{"formula": "Fe2Co3Ge", "sg": "P-3m1", "xc": "rev-vdW-DF2", "calculated bandgap [eV]": 0.00}
{"formula": "BaCN₂ (barium cyanamide)", "sg": "R3̄m, rhombohedral", "case": "(0001)-plane biaxial strain: +1%, cell clamped out of plane", "xc": "GW (G₀W₀@r2SCAN)", "calculated bandgap [eV]": 4.61}
{"formula": "BaNbP2O8", "sg": "C2/m", "case": "+2.25% uniaxial strain along [100], other dimensions held", "xc": "DFT-PBEsol", "remark": "doubtful: a missing or small moment may come from starting with too little spin, or none", "calculated bandgap [eV]": 0.00}
{"formula": "InZr₃N", "sg": "Pmmm, orthorhombic", "xc": "DFT-r2SCAN", "calculated bandgap [eV]": 0.00}
{"formula": "MgZn2S3", "sg": "P3m1", "xc": "CAM-B3LYP", "calculated bandgap [eV]": 6.26}
{"formula": "RhLiS₂", "sg": "P3̄m1, trigonal", "xc": "DFT-HSE06", "calculated bandgap [eV]": 1.96}
{"formula": "arsenopyrite-type iridium pernitride", "case": "(010)-plane biaxial strain: +2.4%, cell clamped out of plane", "xc": "DFT-HSE06", "calculated bandgap [eV]": 0.96}
{"formula": "CoAuP", "sg": "F4̄3m, cubic", "xc": "SCAN+rVV10", "calculated bandgap [eV]": 0.00}
{"formula": "B8 aluminum arsenide", "case": "ε_[0001] = -1%, uniaxial", "xc": "DFT-HSE06", "calculated bandgap [eV]": 0.00, "lab value": "unstrained AlAs (F-43m): band gap = 2.2 eV (0 K)"}
{"formula": "Al₃PAsSb", "sg": "P3m1, trigonal", "xc": "HISS", "calculated bandgap [eV]": 1.10}
{"formula": "AgCo₃C", "sg": "Pm3̄m, cubic", "xc": "PBEsol+DMFT", "calculated bandgap [eV]": 0.00}
{"formula": "Pd4PtAg4", "sg": "I4/mmm", "xc": "HISS", "calculated bandgap [eV]": 0.00}
{"formula": "VTiGe", "sg": "I4/mmm, tetragonal", "case": "ε_[100] = -0.5%, uniaxial", "xc": "DFT-HSE06", "calculated bandgap [eV]": 0.00}
{"formula": "ZnSn₂HgTe₄", "sg": "C2/m, monoclinic", "xc": "SOGGA", "calculated bandgap [eV]": 0.00}
{"formula": "SnIn₂Pd₉", "sg": "P3̄m1, trigonal", "xc": "HISS", "calculated bandgap [eV]": 0.00}
{"formula": "LaB₂C₂", "sg": "I4/mcm, tetragonal", "case": "in the unit cell of YB₂C₂", "xc": "DFT-HSE06", "calculated bandgap [eV]": 0.00}